1. gaseous CCl3O, name: trichloromethoxy radical: ωB97X-D3(BJ) Hirshfeld spin population on the C atom 0.01, Hirshfeld spin population on the O atom 0.77